DFT results

Task: estimate the r2SCAN result for Pt2BaB2 [#70].
Answer: ΔH_f -0.5 eV atom⁻¹